Simulation summary

formula & case & method & remark & result \\
\hline
amorphous SiO$_2$ bearing 2.1 trimethylsiloxy (OSiMe3) groups and 2.1 OH per nm² & C atom (in C5H10O2; bonded to 4 C) of reacted tBuCOOH (turned into C6H13O2 (with CH3 from the slab, on Si)), at a coverage of 0.69/nm² & r2SCAN ΔSCF on r2SCAN+rVV10 geometries & not checked against measurements; one small patch, and a learned potential made the glass; the surface is metastable, as it has a lower form; other products may be lower & core-level C 1s binding-energy shift (relative to C bonded to 4 C in gaseous tBuCOOH) -1.64 eV; initial-state part of the C 1s shift (relative to C bonded to 4 C in gaseous tBuCOOH) -0.86 eV; final-state (screening) part of the C 1s shift (relative to C bonded to 4 C in gaseous tBuCOOH) -0.78 eV \\
hydroxylated monoclinic HfO2(001), with 7.6 bridging OH per nm² & C atom (in C11H24N3Zr; bonded to 3 H, N and Zr) of reacted ZrCp(NMe2)3 (turned into C11H24N3Zr (with H from the slab, on Hf and O)), coverage 0.95 per nm² & r2SCAN ΔSCF on r2SCAN+rVV10 geometries & not checked against measurements; other products may be lower & XPS chemical shift of C 1s relative to carbon bonded to 3 H and N in gaseous cyclopentadienyl tris(dimethylamino)zirconium -0.61 eV; initial-state part of the C 1s shift (relative to C bonded to 3 H and N in gaseous ZrCp(NMe2)3) 0.76 eV; core-hole screening (final-state) term of the C 1s binding energy shift w.r.t. C with 3 H and one N neighbors in gas-phase CpZr(NMe2)3 -1.37 eV \\
hydroxyl-covered (0001) face of alpha-Al$_2$O$_3$ bearing 15.3 bridged OH groups per square nanometre & C atom (bonded to H and 2 C; one of 7 alike) of intact adsorbed MgCp2, at a coverage of 0.73/nm² & r2SCAN ΔSCF on r2SCAN+rVV10 geometries & not checked against measurements; partly dissociated, with a bond stretched by over 18% & shift in carbon 1s binding energy from that of carbon bonded to H, 2 C and Mg in gaseous bis(cyclopentadienyl)magnesium -3.04 eV; C 1s initial-state shift with respect to C bound to H, 2 C and Mg in the gas-phase MgCp2 molecule -2.09 eV; ΔE$_{FS}$(C 1s) relative to C bonded to H, 2 C and Mg in gaseous Mg(C5H5)2 -0.95 eV \\
clean (0001) surface of ruthenium & C atom (in C13H17HfO; bonded to 3 C and Hf; one of 2 alike) of reacted Hf(MeCp)2Me(OMe) (split into C13H17HfO (on Ru) and CH3 (on Ru)), at a coverage of 0.63/nm² & PBEsol ΔSCF on r2SCAN+rVV10 geometries & not checked against measurements; other products may be lower & core-level C 1s binding-energy shift (relative to C bonded to 3 C and Hf in gaseous Hf(MeCp)2Me(OMe), after adding the adsorbate-free surface's work function) -0.16 eV \\
Ir(111)-(2×2)-O (θ = 1/4, fcc sites) & C atom (bonded to 3 H, and to Ir of the surface) of intact adsorbed CH3, at a coverage of 0.98/nm² & RPBE ΔSCF on r2SCAN+rVV10 geometries & not checked against measurements & work-function-corrected C 1s binding energy shift vs. C with 4 bonded H neighbours in CH$_4$ vapour (Φ of the adsorbate-free surface added) -2.87 eV \\
β-Si$_3$N$_4$(0001) (6.0 OH/nm², 6.0 NH/nm²) & C atom (in C12H33N4Zr; bonded to 3 H and C; C-C 1.51 Å) of reacted Zr(NEtMe)4 (turned into C12H33N4Zr (with H from the slab, on O)), at a coverage of 0.67/nm² & PBEsol ΔSCF on r2SCAN+rVV10 geometries & not checked against measurements; the surface is metastable, as it has a lower form; other products may be lower & core-level C 1s binding-energy shift relative to C bonded to 3 H and C in gaseous Zr(NEtMe)4 0.53 eV \\